{"compound": "Na5Pt3B", "space_group": "P-62m", "method": "r2SCAN", "intermediate principal plasma energy normalized to the largest": 0.40}